Task: estimate the PBE result for C-type Sc2O3 (+3.38% shear deformation between [001] and [110]).
Answer: hole conductivity effective mass (directional harmonic mean) 1.691 m_0, strain energy 3.630 meV per atom and τ 2.842 GPa